At the r²SCAN level, the (11-22) surface of AcFe2H6 [P6/mmm] shows a surface energy γ of 0.82 J/m2.
At the r²SCAN+rVV10 level, the (110) surface of ordered InSb$_{0.5}$As$_{0.5}$ [P$\bar{4}$m2] shows a surface energy γ of 0.71 J/m2.
At the r²SCAN+rVV10 level, the (101) surface of Zn$_2$SiTe$_4$ [I$\bar{4}$] (remark: may be polar) shows a surface energy γ of 0.58 J/m2.
According to r²SCAN, the (10-10) surface of BaSr2MgSi2O8 [P-3m1] has a surface energy γ of 1.20 J/m2.
At the r²SCAN level, the (103) surface of Co$_2$CaGe$_2$ [I4/mmm] shows a surface energy γ of 1.16 J/m2.
At the r²SCAN level, the (116) surface of Fe2Co [I4/mmm] shows a surface energy γ of 2.88 J/m2.
At the r²SCAN level, the (116) surface of FeMoTa$_4$ [P4/mmm] shows a surface energy γ of 3.05 J/m2.
According to r²SCAN+rVV10, the (102) surface of chalcopyrite GaCuTe$_2$ has a surface energy γ of 0.54 J/m2.
At the r²SCAN level, the (010) surface of Ni$_5$Mn [Cmmm] shows a surface energy γ of 2.54 J/m2.
According to r²SCAN, the (112) surface of AlMnB [C2/m] has a surface energy γ of 1.65 J/m2.
At the r²SCAN+rVV10 level, the (0001) surface of Pb$_3$Dy$_5$N [P6$_3$/mcm] shows a surface energy γ of 1.23 J/m2.
At the r²SCAN level, the (110) surface of Na4SnS4 [P-421c] shows a surface energy γ of 0.27 J/m2.